First-principles data

At the HSE level, a substitutional niobium impurity at the zirconium site (site 1 of 3) in ZrSiC2 (P3m1, #156) (16.7% Nb) (remark: doubtful) shows a total spin moment ms of the cell of 0.937 Bohr magnetons.
According to r²SCAN+rVV10, a substitutional oxygen impurity at the nitrogen site in strontium nitride bromide (R-3m, #166) (1 in 7) (remark: doubtful) has a total spin moment ms of the cell of 0.000 Bohr magnetons and a highest spin moment of any atom of 0.000 Bohr magnetons.
At the GGA-PBE level, a neutral nitrogen self-interstitial in Al5GaN6 (P31m, #157) (36-atom cell) shows a total spin moment ms of the cell of 1 Bohr magnetons and a highest spin moment of any atom of 0.676 Bohr magnetons.
At the GGA-PBE level, a neutral zinc antisite on the tin site in ZnSnS3 (R3c, #161) (30-atom cell) (remark: doubtful: the moment doesn't fit the electron count, so bands are partly filled on this k-mesh) shows a total spin moment ms of the cell of 1.76 Bohr magnetons and a highest spin moment of any atom of 0.138 Bohr magnetons.